In2Ga2N3As (11-20) surface [R3m], 8.9 Å thick
functional: HSE06
theoretical Eg: 0.5 eV

Pd4Au5, film with its surfaces parallel to the (001) planes, ~12 Å thick ({100} of the parent cubic lattice)
functional: HSE12
theoretical Eg: 0.0 eV